Computed values

Compound, Space group, Case, Theory, Remark, Surface formation energy [J/m^2]
(101̄0) CaMgAu₂ surface, R3̄m, 9.4 Å thick film, HSE, doubtful: it includes the strain energy of another functional's geometry, 0.83
EuCdSn, P63mc, "(10-10) surface, 16.9 Å film", GGA-PBEsol, -, 1.11